First-principles data

BEEF-vdW run on KBiO3 in Pn-3, No. 201 finished: calculated least direct gap = 0.52 eV
r²SCAN run on MgNi2O3 in Fm-3m, No. 225 finished: density = 5.77 g/cm³, energy above competing phases = 7 meV/atom, cohesive energy = 5.04 eV/atom